Relaxed structures from a DFT study of Ta on Hf's site near the interface of amorphous HfO2 on amorphous InGaZn4O7

They can include metastable forms and reference structures, such as a clean host or a free molecule. Learned potentials proposed many of the starting structures, and made any amorphous part.

A periodic cell (Ga11Hf39In11O157TaZn44, charge +1), relaxed in r2SCAN:
263
Lattice="11 0 0 0 11 0 0 0 26.5684" pbc="T T T"
O 4.351 8.585 0.177
O 10.959 7.127 0.571
O 2.937 6.453 0.661
In 1.437 2.527 0.849
O 9.698 9.479 0.934
O 6.695 8.913 1.045
Zn 0.108 10.806 1.049
Zn 7.314 7.07 1.16
O 6.152 5.498 1.262
O 1.852 9.97 1.345
Zn 5.892 1.765 1.509
O 1.233 4.482 1.475
Zn 2.813 8.338 1.475
O 5.138 10.972 1.574
In 7.97 10.393 1.761
O 10.816 1.568 2.031
Zn 4.412 5.976 1.975
Zn 3.275 0.048 2.147
Zn 10.148 7.876 2.212
O 7.766 1.378 2.377
O 2.584 1.846 2.481
O 5.315 3.253 2.537
Zn 5.468 9.107 2.629
O 8.844 4.091 2.69
Zn 6.87 4.347 2.691
Ga 9.257 2.332 2.807
O 8.404 7.232 2.804
O 4.168 7.755 2.893
Zn 1.437 5.163 3.224
O 3.421 5.388 3.614
Zn 0.947 1.835 3.719
O 0.084 6.498 3.663
O 6.991 9.915 3.681
In 3.693 3.2 3.756
O 10.22 9.168 3.938
O 3.958 10.547 3.999
In 8.997 5.691 4.134
Zn 5.74 0.246 4.411
O 1.676 3.516 4.449
O 9.939 1.862 4.54
O 7.032 4.879 4.609
Ga 3.563 7.008 4.634
O 2.151 8.35 4.573
Zn 8.207 8.726 4.597
Ga 0.37 7.944 4.784
Zn 10.145 10.931 4.762
O 5.007 2.061 5.033
O 1.25 0.293 5.098
Ga 2.712 10.018 5.179
Zn 6.356 3.356 5.496
O 8.236 7.17 5.705
O 5.015 7.377 5.714
Zn 1.018 4.69 5.922
O 10.018 4.952 5.866
Zn 9.546 3.06 6.127
Zn 6.486 6.136 6.101
O 8.863 10.35 6.114
O 2.368 6.098 6.242
O 5.976 10.846 6.407
Ga 1.163 1.36 6.645
O 0.068 7.924 6.59
O 7.748 2.408 6.731
Zn 4.658 1.321 6.784
Zn 5.337 8.973 6.76
Ga 7.67 0.492 6.937
O 0.445 3.005 6.94
O 5.33 4.499 6.882
O 3.273 9.482 6.889
In 9.441 6.562 7.343
O 2.835 1.128 7.389
Zn 10.203 9.562 7.401
Zn 3.689 5.303 7.471
Zn 1.981 7.679 7.547
O 0.05 0.329 7.7
O 7.608 5.518 7.996
In 6.555 3.666 8.442
O 6.335 8.347 8.362
O 5.21 2.026 8.522
Ga 2.654 10.469 8.467
Zn 0.631 3.886 8.737
O 10.675 5.57 8.732
O 7.697 0.273 8.75
O 3.478 6.921 8.832
O 9.388 8.38 8.766
O 1.425 9.114 8.82
O 2.596 4.163 8.864
Zn 3.294 2.375 9.224
Ga 0.222 0.935 9.447
Zn 4.632 8.364 9.474
Zn 5.754 0.529 9.597
In 6.726 6.469 9.626
O 4.19 10.26 9.588
O 2.031 0.791 9.819
In 7.708 9.342 9.819
O 10.683 2.607 9.851
O 5.331 4.903 10.03
In 10.939 8.941 10.318
Zn 8.249 1.371 10.411
O 7.346 3.139 10.432
In 3.286 5.526 10.423
O 10.097 10.869 10.378
Ga 10.264 5.931 10.461
O 8.418 6.134 10.896
O 6.052 8.009 10.882
O 4.019 2.136 11.063
O 0.554 7.108 11.06
O 6.896 10.983 11.089
Zn 5.544 3.359 11.378
In 3.353 0.02 11.515
O 8.938 8.859 11.521
Zn 8.4 4.289 11.666
O 10.398 4.58 11.721
Zn 10.759 2.661 11.816
O 1.601 9.84 11.905
O 2.307 4.602 12.047
O 3.724 6.909 12.081
Zn 2.096 8.004 12.129
O 9.06 1.603 12.245
Zn 9.422 10.635 12.242
Zn 2.672 2.668 12.458
Zn 8.306 7.373 12.575
Ga 5.18 7.952 12.612
O 4.715 9.757 12.591
Zn 6.394 10.765 12.94
Zn 0.658 5.459 12.982
O 0.937 1.937 13.123
O 5.141 4.017 13.183
O 3.669 0.973 13.455
Zn 3.517 5.154 13.548
O 6.554 6.994 13.45
O 8.197 4.091 13.612
O 6.475 1.612 13.742
O 1.414 7.153 13.718
Zn 1.064 10.921 13.655
Ga 8.211 2.24 13.796
O 10.242 9.97 13.849
O 9.539 6.666 13.939
Zn 6.479 5.046 14.097
Zn 10.775 8.125 14.284
O 7.203 9.582 14.295
O 2.884 3.236 14.446
O 0.073 4.309 14.53
Zn 4.1 10.286 14.578
Hf 4.766 2.255 14.678
O 4.579 8.24 14.714
O 2.201 9.742 14.848
O 9.208 1.419 15.076
Ta 1.116 2.769 15.2
Hf 9.368 5.212 15.343
O 3.19 5.819 15.349
Hf 2.599 7.755 15.351
Hf 8.785 10.338 15.366
O 1.163 0.921 15.491
Hf 6.566 7.845 15.527
O 7.355 5.922 15.673
O 4.803 0.684 16.004
O 5.228 3.818 15.978
O 0.685 7.851 16.117
O 8.508 8.384 16.183
O 8.244 3.789 16.289
O 10.395 10.023 16.525
O 7.63 0.423 16.673
O 10.773 2.865 16.684
O 2.147 3.348 16.812
Hf 1.42 10.316 16.864
O 5.344 6.492 17.024
O 5.907 9.056 17.037
Hf 3.573 4.794 17.052
O 2.948 8.79 17.14
Hf 8.87 2.075 17.172
O 9.913 6.005 17.161
Hf 6.687 4.683 17.419
Hf 10.178 8.103 17.416
Hf 5.862 0.025 17.666
O 1.924 0.792 18.054
Hf 4.476 7.917 18.192
O 10.112 0.961 18.353
Hf 0.841 2.39 18.434
O 7.316 2.819 18.384
O 3.025 6.265 18.375
O 4.922 4.216 18.494
O 0.481 9.368 18.573
O 7.709 5.789 18.789
O 9.917 3.465 19.033
O 8.885 8.64 19.005
O 4.673 9.873 18.958
O 7.362 0.125 19.145
O 5.059 1.465 19.189
Hf 9.657 5.421 19.193
O 2.18 3.846 19.289
O 0.295 6.87 19.336
Hf 9.286 10.65 19.633
O 5.666 7.481 19.857
Hf 4.06 3.195 20.029
Hf 7.074 1.958 20.25
Hf 1.865 5.701 20.152
Hf 7.662 7.794 20.378
Hf 1.046 8.804 20.375
O 0.69 1.948 20.472
O 2.386 10.31 20.586
Hf 4.347 10.963 20.564
O 2.742 7.611 20.678
O 8.92 1.257 20.815
O 10.878 4.805 20.85
O 8.929 6.432 20.985
O 5.704 3.286 21.119
O 10.837 10.351 21.058
O 3.322 1.642 21.191
O 3.57 4.993 21.185
Hf 10.106 2.829 21.395
O 8.324 9.589 21.375
O 6.121 0.574 21.515
O 8.104 3.464 21.514
Hf 4.684 7.433 21.683
Hf 1.579 0.725 21.847
O 4.707 9.475 21.934
O 10.928 7.994 22.087
O 6.697 8.032 22.232
O 1.431 5.955 22.349
Hf 10.213 5.918 22.529
O 5.778 5.896 22.587
Hf 6.59 4.146 22.746
Hf 6.578 10.095 22.806
O 10.817 1.219 22.893
Hf 9.899 9.94 22.914
O 1.751 3.254 22.962
O 1.554 9.758 23.046
O 10.299 3.89 23.168
Hf 2.986 4.672 23.155
O 3.593 7.275 23.377
O 8.338 5.576 23.519
Hf 1.547 7.728 23.455
O 8.278 0.072 23.557
O 4.634 3.487 23.619
O 2.368 0.996 23.814
O 8.797 8.406 23.863
Hf 7.124 7.119 24.157
O 5.774 0.549 24.288
Hf 0.537 2.465 24.463
O 10.966 6.771 24.499
O 7.223 3.432 24.581
O 6.017 8.882 24.574
Hf 4.093 1.902 24.846
Zn 9.153 4.09 24.812
O 10.759 9.756 24.822
Hf 7.687 1.402 24.944
O 2.473 5.666 24.873
O 9.509 2.087 25.137
Hf 1.852 10.446 25.07
O 5.608 6.084 25.232
O 2.164 8.414 25.273
Hf 3.905 7.144 25.483
O 2.501 2.906 25.64
O 0.021 4.096 25.695
Hf 9.852 8.148 25.697
O 3.686 0.047 25.792
O 8.178 7.067 25.961
O 0.807 0.929 26.058
Zn 5.918 4.378 26.152
Hf 5.523 10.125 26.175
O 5.426 2.508 26.281
Hf 1.087 5.652 26.404
O 7.338 0.214 26.455

A periodic cell (Ga11Hf39In11O157TaZn44, net moment 1 μB), relaxed in r2SCAN:
263
Lattice="11 0 0 0 11 0 0 0 26.5684" pbc="T T T"
O 4.351 8.578 0.162
O 10.954 7.121 0.561
O 2.937 6.444 0.653
In 1.442 2.523 0.856
O 9.7 9.473 0.922
O 6.688 8.909 1.049
Zn 0.101 10.809 1.055
O 6.15 5.495 1.247
Zn 7.311 7.066 1.16
O 1.864 9.976 1.275
Zn 5.892 1.762 1.516
O 1.226 4.48 1.47
Zn 2.821 8.339 1.477
O 5.137 10.972 1.561
In 7.973 10.383 1.767
O 10.815 1.567 2.022
Zn 4.411 5.962 1.976
Zn 3.274 0.044 2.142
Zn 10.146 7.868 2.214
O 7.765 1.377 2.354
O 2.583 1.836 2.483
O 5.294 3.262 2.51
O 8.836 4.091 2.673
Zn 6.861 4.34 2.686
Zn 5.468 9.102 2.65
Ga 9.252 2.333 2.802
O 8.4 7.225 2.789
O 4.164 7.748 2.878
Zn 1.428 5.162 3.225
O 3.416 5.383 3.604
O 0.077 6.504 3.648
Zn 0.94 1.833 3.723
O 6.99 9.917 3.682
In 3.691 3.199 3.764
O 10.218 9.169 3.926
O 3.963 10.531 3.985
In 8.989 5.691 4.128
Zn 5.74 0.25 4.417
O 1.665 3.519 4.438
O 9.934 1.862 4.53
O 7.022 4.879 4.596
Ga 3.554 6.998 4.636
O 2.148 8.351 4.55
Zn 8.209 8.747 4.628
Ga 0.369 7.945 4.777
Zn 10.147 10.931 4.759
O 5.012 2.061 5.026
O 1.251 0.289 5.093
Ga 2.713 10.014 5.174
Zn 6.366 3.356 5.504
O 8.235 7.168 5.699
O 5.021 7.383 5.689
Zn 1.019 4.691 5.918
O 10.019 4.954 5.858
Zn 9.549 3.06 6.126
Zn 6.483 6.135 6.099
O 8.863 10.336 6.107
O 2.378 6.1 6.227
O 5.974 10.844 6.408
Ga 1.167 1.358 6.643
O 0.075 7.923 6.585
O 7.754 2.404 6.729
Zn 4.663 1.33 6.786
Zn 5.337 8.968 6.752
Ga 7.673 0.488 6.93
O 0.448 3.006 6.937
O 5.336 4.501 6.883
O 3.269 9.47 6.885
In 9.444 6.558 7.34
O 2.837 1.118 7.385
Zn 10.212 9.56 7.397
Zn 3.686 5.292 7.467
Zn 1.984 7.679 7.543
O 0.046 0.332 7.698
O 7.62 5.514 7.992
In 6.57 3.657 8.44
O 6.337 8.342 8.355
O 5.207 2.025 8.531
Ga 2.658 10.466 8.465
O 7.702 0.269 8.747
Zn 0.632 3.886 8.731
O 10.686 5.576 8.737
O 3.471 6.918 8.828
O 9.396 8.382 8.767
O 1.427 9.114 8.824
O 2.597 4.159 8.863
Zn 3.297 2.373 9.228
Ga 0.226 0.937 9.444
Zn 4.632 8.359 9.456
Zn 5.763 0.516 9.583
In 6.725 6.462 9.618
O 4.192 10.256 9.591
O 2.034 0.791 9.82
In 7.71 9.336 9.812
O 10.684 2.608 9.854
O 5.329 4.901 10.043
In 10.937 8.938 10.313
Zn 8.254 1.373 10.407
O 7.348 3.137 10.448
In 3.284 5.523 10.42
O 10.105 10.873 10.385
Ga 10.267 5.931 10.463
O 8.419 6.136 10.902
O 6.048 8.009 10.877
O 4.008 2.142 11.079
O 0.551 7.11 11.079
O 6.903 10.984 11.091
Zn 5.542 3.358 11.377
In 3.361 0.023 11.514
O 8.938 8.861 11.526
Zn 8.401 4.289 11.666
O 10.397 4.582 11.732
Zn 10.76 2.662 11.814
O 1.61 9.847 11.926
O 2.303 4.608 12.058
O 3.724 6.901 12.107
Zn 2.098 8.005 12.129
Zn 9.42 10.635 12.24
O 9.064 1.604 12.253
Zn 2.667 2.676 12.463
Zn 8.306 7.371 12.569
Ga 5.185 7.955 12.593
O 4.718 9.757 12.607
Zn 6.4 10.766 12.936
Zn 0.664 5.465 12.981
O 0.932 1.949 13.141
O 5.142 4.014 13.197
O 3.668 0.974 13.47
Zn 3.527 5.172 13.541
O 6.551 7.005 13.455
O 8.204 4.098 13.624
O 1.413 7.164 13.729
Zn 1.071 10.923 13.656
O 6.478 1.611 13.753
Ga 8.213 2.244 13.794
O 10.241 9.979 13.857
O 9.533 6.677 13.95
Zn 6.484 5.055 14.088
Zn 10.773 8.134 14.281
O 7.195 9.588 14.308
O 2.883 3.239 14.459
O 0.076 4.322 14.541
Zn 4.104 10.287 14.582
Hf 4.766 2.255 14.679
O 4.575 8.246 14.743
O 2.203 9.749 14.866
O 9.205 1.427 15.084
Ta 1.114 2.771 15.199
Hf 9.366 5.215 15.341
O 3.188 5.822 15.353
Hf 2.599 7.76 15.357
Hf 8.781 10.345 15.365
O 1.157 0.923 15.499
Hf 6.56 7.85 15.528
O 7.349 5.925 15.676
O 4.805 0.688 16.015
O 5.224 3.815 15.993
O 0.683 7.869 16.127
O 8.504 8.39 16.187
O 8.244 3.798 16.302
O 10.384 10.032 16.534
O 7.628 0.427 16.677
O 10.773 2.868 16.689
O 2.144 3.346 16.822
Hf 1.411 10.316 16.866
Hf 3.573 4.788 17.047
O 5.343 6.49 17.033
O 5.908 9.055 17.048
Hf 8.869 2.08 17.174
O 9.912 6.01 17.163
O 2.937 8.788 17.158
Hf 6.683 4.689 17.422
Hf 10.169 8.109 17.416
Hf 5.862 0.025 17.669
O 1.923 0.788 18.06
Hf 4.471 7.916 18.197
O 10.112 0.968 18.357
Hf 0.842 2.388 18.435
O 7.313 2.821 18.39
O 3.021 6.258 18.375
O 4.919 4.22 18.503
O 0.459 9.379 18.586
O 7.708 5.794 18.794
O 9.915 3.467 19.037
O 8.876 8.642 19.004
O 4.673 9.872 18.965
O 7.367 0.126 19.147
O 5.058 1.464 19.192
Hf 9.658 5.424 19.192
O 2.177 3.841 19.298
O 0.297 6.873 19.338
Hf 9.292 10.648 19.634
O 5.664 7.479 19.857
Hf 4.059 3.194 20.03
Hf 1.867 5.7 20.149
Hf 7.077 1.957 20.25
Hf 7.66 7.793 20.378
Hf 1.046 8.804 20.378
O 0.691 1.946 20.476
O 2.385 10.31 20.589
Hf 4.346 10.963 20.568
O 2.747 7.613 20.669
O 8.922 1.256 20.817
O 10.881 4.807 20.848
O 8.933 6.435 20.983
O 5.704 3.282 21.122
O 10.839 10.353 21.065
O 3.323 1.641 21.198
O 3.57 4.99 21.184
Hf 10.107 2.831 21.392
O 8.326 9.59 21.374
O 6.122 0.572 21.512
O 8.104 3.466 21.51
Hf 4.683 7.436 21.684
Hf 1.579 0.723 21.856
O 4.707 9.476 21.938
O 10.931 7.997 22.084
O 6.698 8.033 22.228
O 1.434 5.957 22.344
Hf 10.215 5.92 22.529
O 5.778 5.896 22.576
Hf 6.591 4.149 22.744
Hf 6.584 10.095 22.807
O 10.814 1.217 22.896
Hf 9.896 9.947 22.919
O 1.748 3.25 22.964
O 1.567 9.756 23.053
O 10.296 3.892 23.162
Hf 2.983 4.668 23.153
O 3.592 7.274 23.376
O 8.338 5.582 23.511
Hf 1.546 7.729 23.457
O 8.277 0.081 23.555
O 4.634 3.487 23.617
O 2.361 0.996 23.824
O 8.793 8.414 23.861
Hf 7.123 7.121 24.156
O 5.778 0.551 24.277
Hf 0.535 2.456 24.468
O 10.959 6.77 24.488
O 7.229 3.442 24.576
O 6.026 8.885 24.568
Hf 4.095 1.899 24.845
Zn 9.155 4.09 24.809
O 10.762 9.753 24.819
O 2.466 5.66 24.865
Hf 7.676 1.405 24.952
O 9.503 2.087 25.134
Hf 1.857 10.44 25.091
O 5.607 6.079 25.219
O 2.158 8.402 25.276
Hf 3.902 7.132 25.483
O 2.514 2.904 25.649
O 0.023 4.094 25.685
Hf 9.85 8.149 25.698
O 3.697 0.045 25.782
O 8.175 7.067 25.955
O 0.803 0.933 26.052
Zn 5.928 4.372 26.153
Hf 5.529 10.118 26.18
O 5.457 2.49 26.263
O 7.352 0.19 26.443
Hf 1.087 5.649 26.406

A periodic cell (Ga11Hf39In11O157TaZn44, charge +1), relaxed in HSE06:
263
Lattice="11 0 0 0 11 0 0 0 26.5684" pbc="T T T"
O 4.353 8.584 0.159
O 2.931 6.459 0.645
O 10.956 7.125 0.563
In 1.451 2.524 0.84
O 9.694 9.483 0.939
O 6.694 8.914 1.036
Zn 0.114 10.809 1.044
Zn 7.317 7.069 1.153
O 6.143 5.503 1.268
O 1.851 9.976 1.369
Zn 5.902 1.761 1.49
O 1.238 4.476 1.451
Zn 2.812 8.344 1.453
O 5.13 10.971 1.56
In 7.961 10.394 1.739
O 10.835 1.58 2.022
Zn 4.403 6.001 1.972
Zn 3.272 0.06 2.159
Zn 10.154 7.871 2.213
O 7.793 1.37 2.343
O 2.592 1.863 2.472
O 5.331 3.232 2.548
Zn 5.463 9.12 2.613
O 8.845 4.086 2.695
Zn 6.867 4.351 2.693
Ga 9.27 2.331 2.789
O 8.411 7.219 2.81
O 4.157 7.771 2.89
Zn 1.445 5.158 3.202
O 3.429 5.393 3.611
Zn 0.955 1.844 3.719
In 3.703 3.204 3.744
O 0.089 6.489 3.671
O 6.995 9.915 3.665
O 10.226 9.156 3.948
O 3.951 10.551 4.01
In 9.003 5.675 4.136
Zn 5.732 0.232 4.43
O 1.694 3.523 4.436
O 9.946 1.861 4.519
Zn 8.21 8.68 4.532
O 7.042 4.87 4.61
Ga 3.566 7.013 4.63
O 2.148 8.345 4.599
Ga 0.369 7.931 4.794
Zn 10.14 10.929 4.762
O 4.997 2.078 5.04
O 1.255 0.298 5.104
Ga 2.707 10.017 5.186
Zn 6.358 3.359 5.518
O 8.244 7.158 5.702
O 5.017 7.386 5.702
Zn 1.023 4.679 5.914
O 10.019 4.946 5.863
Zn 9.554 3.048 6.116
Zn 6.485 6.138 6.083
O 8.868 10.381 6.121
O 2.372 6.088 6.251
O 5.978 10.854 6.414
O 0.057 7.914 6.595
Ga 1.17 1.347 6.659
O 7.754 2.409 6.738
Zn 4.656 1.332 6.789
Zn 5.332 8.972 6.776
Ga 7.667 0.5 6.946
O 0.453 2.992 6.938
O 5.346 4.514 6.902
O 3.272 9.489 6.895
In 9.438 6.548 7.339
O 2.838 1.118 7.397
Zn 10.176 9.558 7.385
Zn 3.689 5.303 7.489
Zn 1.983 7.671 7.554
O 0.079 0.305 7.716
O 7.618 5.518 8.025
O 6.326 8.346 8.383
O 5.22 2.038 8.526
In 6.552 3.679 8.457
Ga 2.654 10.463 8.48
Zn 0.63 3.885 8.739
O 10.662 5.567 8.738
O 7.694 0.264 8.755
O 9.37 8.381 8.76
O 1.441 9.098 8.84
O 2.6 4.162 8.888
O 3.482 6.911 8.85
Zn 3.299 2.369 9.235
Ga 0.24 0.922 9.456
Zn 4.629 8.357 9.502
Zn 5.75 0.521 9.584
In 6.732 6.47 9.636
O 4.189 10.256 9.6
O 2.044 0.783 9.823
In 7.696 9.342 9.822
O 10.71 2.591 9.858
O 5.341 4.91 10.042
In 10.911 8.929 10.277
Zn 8.235 1.368 10.423
O 7.343 3.14 10.434
In 3.304 5.523 10.435
O 10.119 10.857 10.385
Ga 10.257 5.932 10.464
O 8.416 6.128 10.901
O 6.062 7.998 10.891
O 4.018 2.127 11.074
O 0.519 7.131 11.06
O 6.894 10.98 11.085
Zn 5.539 3.352 11.385
In 3.362 0.018 11.527
O 8.926 8.86 11.504
Zn 8.408 4.287 11.667
O 10.405 4.58 11.716
Zn 10.756 2.657 11.822
O 1.624 9.868 11.932
O 2.323 4.615 12.057
O 3.715 6.942 12.051
Zn 2.072 8.015 12.119
O 9.06 1.599 12.249
Zn 9.437 10.621 12.237
Zn 2.68 2.674 12.472
Zn 8.302 7.375 12.571
Ga 5.172 7.955 12.613
O 4.722 9.76 12.598
Zn 6.392 10.771 12.939
Zn 0.656 5.455 12.992
O 0.941 1.959 13.139
O 5.143 4.019 13.193
O 3.683 0.977 13.46
O 6.546 7.003 13.455
O 8.197 4.088 13.613
Zn 3.514 5.14 13.571
O 6.477 1.617 13.743
O 1.416 7.159 13.716
Zn 1.069 10.924 13.665
Ga 8.21 2.239 13.794
O 9.534 6.668 13.94
O 10.236 9.973 13.857
Zn 6.488 5.05 14.1
Zn 10.772 8.124 14.288
O 7.207 9.59 14.303
O 2.889 3.232 14.462
O 0.072 4.312 14.546
Zn 4.098 10.289 14.586
Hf 4.771 2.256 14.684
O 4.575 8.237 14.716
O 2.204 9.75 14.872
O 9.187 1.421 15.084
Ta 1.117 2.77 15.206
Hf 9.362 5.22 15.348
O 3.182 5.825 15.363
Hf 2.595 7.76 15.35
Hf 8.786 10.342 15.377
O 1.161 0.929 15.496
Hf 6.569 7.855 15.521
O 7.355 5.93 15.678
O 4.815 0.688 16.006
O 5.227 3.822 15.987
O 0.683 7.861 16.114
O 8.513 8.39 16.182
O 8.243 3.801 16.299
O 10.395 10.026 16.535
O 7.636 0.42 16.691
O 10.772 2.855 16.682
O 2.137 3.357 16.811
Hf 1.418 10.316 16.867
O 5.342 6.483 17.031
O 5.907 9.052 17.036
Hf 3.574 4.794 17.059
O 2.949 8.778 17.141
Hf 8.869 2.083 17.174
O 9.914 6.013 17.164
Hf 6.683 4.69 17.424
Hf 10.18 8.108 17.417
Hf 5.864 0.023 17.668
O 1.916 0.794 18.052
Hf 4.481 7.917 18.186
O 10.101 0.966 18.359
Hf 0.834 2.389 18.432
O 7.316 2.822 18.386
O 3.03 6.264 18.387
O 4.919 4.21 18.497
O 0.493 9.355 18.567
O 7.712 5.798 18.792
O 9.921 3.468 19.031
O 8.89 8.644 19.008
O 4.673 9.873 18.954
O 7.352 0.124 19.155
O 5.06 1.461 19.192
Hf 9.657 5.424 19.193
O 2.181 3.846 19.281
O 0.297 6.866 19.341
Hf 9.273 10.656 19.638
O 5.666 7.489 19.86
Hf 4.053 3.192 20.028
Hf 1.869 5.701 20.147
Hf 7.066 1.958 20.247
Hf 7.665 7.793 20.374
Hf 1.046 8.803 20.373
O 0.684 1.951 20.47
O 2.387 10.303 20.595
Hf 4.347 10.961 20.561
O 2.733 7.605 20.692
O 8.91 1.259 20.815
O 10.873 4.806 20.846
O 8.933 6.434 20.981
O 10.833 10.347 21.05
O 5.697 3.28 21.119
O 3.317 1.634 21.178
O 3.556 4.975 21.186
Hf 10.098 2.829 21.384
O 8.325 9.586 21.374
O 6.114 0.573 21.514
O 8.094 3.462 21.506
Hf 4.689 7.442 21.684
Hf 1.572 0.725 21.838
O 4.712 9.476 21.933
O 10.93 7.991 22.084
O 6.701 8.033 22.227
O 1.423 5.949 22.348
Hf 10.213 5.914 22.521
O 5.777 5.903 22.583
Hf 6.583 4.148 22.735
Hf 6.581 10.095 22.8
O 10.818 1.217 22.888
Hf 9.906 9.93 22.911
O 1.745 3.251 22.964
O 1.526 9.759 23.04
O 10.291 3.888 23.153
Hf 2.975 4.669 23.151
O 3.588 7.272 23.37
Hf 1.545 7.725 23.446
O 8.336 5.578 23.515
O 8.281 0.06 23.555
O 4.624 3.494 23.617
O 2.372 0.991 23.799
O 8.803 8.402 23.861
Hf 7.128 7.123 24.152
O 5.778 0.552 24.284
Hf 0.531 2.466 24.457
O 10.969 6.776 24.494
O 7.219 3.414 24.554
O 6.026 8.887 24.563
Hf 4.09 1.901 24.836
Zn 9.146 4.083 24.795
O 10.759 9.753 24.825
Hf 7.691 1.397 24.93
O 2.47 5.672 24.865
Hf 1.848 10.451 25.05
O 9.506 2.091 25.134
O 5.607 6.093 25.227
O 2.171 8.423 25.254
Hf 3.9 7.145 25.471
O 2.496 2.899 25.63
O 0.019 4.101 25.677
Hf 9.854 8.147 25.694
O 3.686 0.046 25.771
O 0.812 0.931 26.048
O 8.182 7.067 25.954
Zn 5.899 4.387 26.153
Hf 5.519 10.127 26.165
O 5.41 2.52 26.272
O 7.325 0.22 26.445
Hf 1.081 5.651 26.389
